Simulation summary

MgCd5S6 (space group P31m) by PBEsol → electron band mass 0.15 m_e
SnBi2PbO6 (space group R32) by PBEsol → electron band mass 1.37 m_e
ordered Mg0.5Zn0.5O (space group P3m1) by LDA → electron band mass 0.28 m_e
Sc2YN3 (space group P21/m) by r²SCAN (remark: doubtful) → electron band mass 0.23 m_e
8H-zinc(II) sulfide by PBE → electron band mass 0.17 m_e [lab value: ZnS (phase not stated): electron mass 0.28 m_e (at Γ)]
AsTaF8 (space group Cmmm), at p = 2 GPa by optB88-vdW (remark: doubtful: the result may have an error that comes from the set-up or the analysis) → electron band mass 1.27 m_e
Pb2ScKS6 (space group Amm2) by r²SCAN → electron band mass 0.45 m_e
K2SnCl6 (potassium chlorostannate) (space group Fm-3m), at p = 1 GPa by RPBE → electron band mass 0.44 m_e
Mg2ZnO3 (space group P-3m1), -0.5% biaxial strain in the (11-20) plane by PBEsol → electron band mass 0.31 m_e
Al2GaN3 (space group Cm), ε_[100] = -3.6%, uniaxial by PBE → electron band mass 0.27 m_e
SiO2 (silicon(IV) oxide) (space group C2/c) by GLLB-SC → electron band mass 0.59 m_e [lab value: SiO2 (amorphous): electron mass 0.5 m_e (film, tunnelling effective mass, thermally grown thin oxide, Fowler-Nordheim tunnelling)]
Sn2GeSi5 (space group Pm) by PBE (remark: doubtful: the gap is so narrow that the bands may be inverted) → electron band mass 0.15 m_e